Calculated properties

Within rev-vdW-DF2, NiPO3 (space group C2/m, #12) (remark: not the ground state) is found to have an average volume per atom of 11 A^3/atom.